Simulation summary

C4H7BF2N2O2 (space group P2_1/c)
functional: r2SCAN+rVV10
electrons per atom (filled shells, O 2p): 4.5
band centre from the valence band top (filled shells, O 2p): -4.33 eV
electrons per atom (filled shells, N 2p): 3.0
band centre from the valence band top (filled shells, N 2p): -4.13 eV
electrons per atom (filled shells, F 2p): 5.5
band centre from the valence band top (filled shells, F 2p): -4.12 eV

YSbF8 (space group P2_1/m)
functional: DFT (r2SCAN)
electrons per atom (filled shells, Y 4d): 0.9
band centre from the valence band top (filled shells, Y 4d): -2.36 eV
electrons per atom (filled shells, Sb 5s): 0.6
band centre from the valence band top (filled shells, Sb 5s): -7.96 eV
electrons per atom (filled shells, Sb 5p): 0.8
band centre from the valence band top (filled shells, Sb 5p): -4.81 eV

Ti2NbSnN (space group Cmcm)
functional: DFT (r2SCAN)
resistivity times mean free path along worst axis: 20.6 ×10⁻¹⁶ Ω m²

SrEu2SbBr3 (space group P4/mmm)
functional: r2SCAN+rVV10
states at the Fermi level: 0.016 per eV per atom

Y12Ru6In (space group Im-3)
functional: DFT (r2SCAN)
site moments (Y): 0.03 μB
site moments (Ru): 0.06 μB
site moments (In): -0.05 μB

LuRh4B4 (space group I41/acd)
functional: DFT (r2SCAN)
plasma frequency: 2.31 eV
rms Fermi velocity: 2.15 ×10⁵ m/s
resistivity times mean free path: 21.7 ×10⁻¹⁶ Ω m²
lowest plasma frequency: 2.23 eV
highest plasma frequency: 2.36 eV
resistivity times mean free path along best axis: 21.5 ×10⁻¹⁶ Ω m²

Ti5Cr (space group Cmmm)
functional: DFT (r2SCAN)
largest spin moment within a sphere: 3.18 μB

Ca5Mg2Ga2 (space group Cmce)
functional: DFT (r2SCAN)
mean Bader charge (Ca): 1.25 e
mean Bader charge (Mg): -1.29 e
mean Bader charge (Ga): -1.84 e

NiRhIO6 (space group P-31c)
functional: DFT (r2SCAN)
hole mass (in the ab plane): 3.7 m_e
hole mass (along c): 7.0 m_e

FePd9Ag2 (space group P4/mmm)
functional: DFT (r2SCAN)
formation energy: -0.08 eV per atom

Mg2HfRh5B2 (space group P4/mbm)
functional: DFT (r2SCAN)
colour CIELAB (L*): 75
colour CIELAB (a*): 1
colour CIELAB (b*): 3
colour CIELAB (C*): 3

BaNb2V2O11 (space group R-3m)
functional: DFT (r2SCAN)
bulk over shear modulus: 2.21
longitudinal sound speed: 6.12 km/s
transverse sound speed: 3.25 km/s
mean sound speed: 3.63 km/s
Debye temperature: 432 K
minimum lattice thermal conductivity: 1.1 W/(m K)

Y2RhPt3Al4 (space group P-4m2)
functional: DFT (r2SCAN)
unscreened plasma energy of free electrons: 4.29 eV
least unscreened plasma energy over polarisations: 3.48 eV
lowest plasmon: 15.94 eV
plasmonic quality −ε1/ε2 at 633 nm: 0.40
sunlight absorbed by an opaque piece: 38 %
daylight through a 10 nm film: 33 %

CuPO3 (space group C2/m)
functional: DFT (r2SCAN)
calculated least direct gap: 1.74 eV

CsLiNpO3 (space group Cmcm)
functional: r2SCAN+U
field gradient Vzz (Cs): 10.4 ×10²¹ V/m²
field gradient's asymmetry (Cs): 0.26
quadrupole coupling size (Cs): 0.865 MHz
highest NQR line (Cs): 0.184 MHz
field gradient Vzz (Li): -0.154 ×10²¹ V/m²
field gradient's asymmetry (Li): 0.89

BaInBi3 (space group Pmn21)
functional: r2SCAN+rVV10
quadrupole coupling size (In): 80.6 MHz
highest NQR line (In): 13.2 MHz